formula, space group, system, method, remark, result, measured
Ga₂Li₂S₃Te, C2, -, PBEsol+D3(BJ), -, harmonic mean of the directional hole effective masses 0.527 mₑ, -
WTiO₅, Pmc2₁, uniaxial strain ∥ [100]: -0.75%, PBEsol, doubtful, harmonic mean of the directional hole effective masses 1.790 mₑ, -
B₅AlN₄P₂, R3, "(0001) biaxial strain, ε = +0.5%", PBEsol, -, harmonic mean of the directional hole effective masses 0.720 mₑ; elastic strain energy 0.813 meV atom⁻¹; average of the two in-plane principal stresses (tension taken as positive) 2.928 GPa, -
InAuS₂, P4₂/m, -, PBEsol, doubtful: it relaxed to a cell whose proportions differ from the given one's by over 8%, harmonic mean of the directional hole effective masses 0.942 mₑ; polycrystalline shear modulus in the Voigt-Reuss-Hill approximation 4.90 GPa; Young's modulus (Voigt–Reuss–Hill average) 12.37 GPa; C11 9.82 GPa; C12 2.30 GPa, -
Li2SrGeSe4, I-42m, -, SCAN, -, harmonic mean of the directional hole effective masses 0.649 mₑ, -
Ta₂S₅, C2/c, -, LDA, -, harmonic mean of the directional hole effective masses 0.405 mₑ, -
Zn₂HgCd₂Te₅, I4̄m2, -, PBEsol, -, harmonic mean of the directional hole effective masses 0.105 mₑ; polycrystalline shear modulus in the Voigt-Reuss-Hill approximation 16.93 GPa; Young's modulus (Voigt–Reuss–Hill average) 45.12 GPa; C11 71.89 GPa; C12 24.53 GPa, -
CaGeS₂O₈, R3̄m, -, PBEsol, -, harmonic mean of the directional hole effective masses 1.325 mₑ, -
C₂H₄Sb₄, Cc, -, rVV10, doubtful, harmonic mean of the directional hole effective masses 1.537 mₑ, -
wurtzite-derived Zn₂PN₃, -, -, r²SCAN, -, harmonic mean of the directional hole effective masses 0.847 mₑ, -
C₇H₄Br₂Se, P2₁/m, -, LDA, doubtful, harmonic mean of the directional hole effective masses 2.611 mₑ, -
Al₂Ga₂NP₃, Cm, -, r²SCAN, -, harmonic mean of the directional hole effective masses 0.289 mₑ, -
PbRb₂Ge₂Te₄, C2/m, -, PBEsol, doubtful, harmonic mean of the directional hole effective masses 0.545 mₑ, -
SnNa₂MgSe₄, I4̄, -, PBEsol, -, harmonic mean of the directional hole effective masses 0.549 mₑ; C11 51.46 GPa; C12 22.10 GPa; C13 21.70 GPa; C33 16.43 GPa, -
Se, R3̄, at p = 1.5 GPa, HSE06+D3, doubtful, harmonic mean of the directional hole effective masses 1.536 mₑ, "Se (trigonal, P3121) at ambient pressure: hole mass = 1.4 m_e (density-of-states)"
Sn₃GeO₈, Pmmm, "(010) biaxial strain, ε = +1%", mBJ, -, harmonic mean of the directional hole effective masses 2.137 mₑ, -
C₁₂H₁₄N₄O₆Hg, P1̄, at the lattice parameters of C₁₂H₁₄N₄O₆Zn, rVV10, doubtful, harmonic mean of the directional hole effective masses 3.595 mₑ, -
O1-NiO2, P-3m1, -, r2SCAN+D3(BJ), -, harmonic mean of the directional hole effective masses 3.393 mₑ, -
HgCd₂Mg₃Se₆, P3m1, -, LDA, -, harmonic mean of the directional hole effective masses 0.298 mₑ, -
Ge₂SSe, Pmn2₁, "(010) biaxial strain, ε = +1.6%", rev-vdW-DF2, -, harmonic mean of the directional hole effective masses 0.397 mₑ; elastic strain energy 3.017 meV atom⁻¹; average of the two in-plane principal stresses (tension taken as positive) 1.417 GPa, -
NiCa₄S₆, R3̄c, -, PBEsol, doubtful: the gap is so narrow that the bands may be inverted, harmonic mean of the directional hole effective masses 0.606 mₑ, -
Ca2Ta2O7, Fd-3m, +1% uniaxial strain along [110], PBEsol, -, harmonic mean of the directional hole effective masses 1.595 mₑ; elastic strain energy 0.936 meV atom⁻¹; uniaxial normal stress (compression negative) 2.524 GPa, -
In₂Sr₃O₆, I4/mmm, "(001) biaxial strain, ε = -1.5%", HLE16, -, harmonic mean of the directional hole effective masses 1.421 mₑ, -
C₁₀H₂₀MgO₁₂, P1̄, at p = 1.5 GPa, LDA, -, harmonic mean of the directional hole effective masses 4.147 mₑ, -